Simulation summary

Within r2SCAN, neutral antisite niobium on the tantalum sublattice in rhombohedral TaNb5C3 (space group R3, No. 146) (36-atom cell) (remark: doubtful: the average over energy may be far from the value at the Fermi level itself, and can even change the other way) is found to have a near-Fermi-level density of states (DOS, window half-width ≈ 0.4 eV) of 0.380 states/eV per atom.
Within r²SCAN+SOC, rhombohedral PrTlTe2 (space group R-3m, No. 166) is found to have a calculated E_gap of 0.00 eV.
CsKCd2P2 (space group C2/m) was studied in AM05, where its CBM effective mass equals 0.05 m_e.
Within r²SCAN+SOC, rhodium replacing titanium in cubic TiS2 (1 in 16) (remark: doubtful: it includes the strain energy of another functional's geometry) is found to have a substitution energy E_sub of 3.43 eV.
Within PBEsol, Li2AgI3 (space group Cmc21) is found to have a CBM effective mass of 0.31 m_e.
Ca2ZnNAs (space group P4/mmm) was studied in r2SCAN, where its formation energy per atom equals -0.96 eV per atom.
Within PBEsol, triclinic MoW8Ir3Pt3Al9 (space group P1, No. 1) is found to have a calculated E_gap of 0.00 eV.
monoclinic Ag3ScAl2O6 (space group C2/m, No. 12) was studied in r2SCAN (remark: doubtful), where its direction-averaged hole mass mh (harmonic mean) equals 2.340 m_e.
Within r2SCAN, a neutral vacancy on the tin sublattice in monoclinic ordered Sn0.2Ge0.2Si0.6 (space group C2/m, No. 12) (30-atom cell, from the pure elements) (remark: doubtful: it includes the strain energy of another functional's geometry) is found to have an energy of formation of 1.82 eV.
Within rVV10, a two-dimensional structure of monoclinic ordered PtS0.75Se1.25 (space group Cm, No. 8) (2 layers) is found to have an energy of cleavage of 0.56 J m-2.
A neutral vacancy on the oxygen sublattice (site 1 of 4) in monoclinic Al2TaNbO8 (space group C2, No. 5) (24-atom cell, from the pure elements) was studied in HSE06 (remark: doubtful: it includes the strain energy of another functional's geometry), where its energy of formation equals 5.61 eV.
Within PBEsol, a neutral As-on-Li antisite in K2LiAs (space group Cmcm) (32-atom cell) is found to have a calculated width of the largest electronic gap close to EF of 0.324 eV and a calculated E_gap (HOMO-LUMO) of 0.324 eV.
The (1 1 0) surface of tetragonal La2O (space group P4/mmm, No. 123) (10.2 Å film) was studied in HISS, where its near-Fermi-level density of states (DOS, window half-width ≈ 0.2 eV) equals 0.774 states/eV per atom.
Within r²SCAN+SOC, neutral antisite rhodium on the niobium sublattice (site 5 of 5) in tetragonal TaNb14Rh (space group P4/mmm, No. 123) (32-atom cell, from the pure elements) (remark: doubtful: it includes the strain energy of another functional's geometry) is found to have an energy of formation of -0.93 eV.
Within r²SCAN+D4, a neutral In vacancy (site 2 of 2) in In3GaAl2Sb6 (space group P2) (24-atom cell, from the pure elements) is found to have an energy of formation of 2.74 eV.
A neutral vacancy on the cadmium sublattice (site 3 of 3) in monoclinic MgCd3Zn2O6 (space group Pm, No. 6) (24-atom cell, from the pure elements) was studied in HSE06 (remark: doubtful: it includes the strain energy of another functional's geometry), where its energy of formation equals 5.34 eV.